According to DFT-r2SCAN, barium carbonate (BaCO3) (Ama2) has a formation enthalpy of -2.40 eV per atom. In experiments on BaCO3 (witherite, Pnma), the formation enthalpy is -1216.3 kJ/mol (298 K).